DFT results

[r2SCAN] Cs4KRb3Hg4Te4 (space group P222, No. 16): directionally averaged hole effective mass (harmonic mean) = 0.857 m₀, mixing energy relative to CsRbHgTe and CsKHgTe in the P4222 structure = 2.637 meV per atom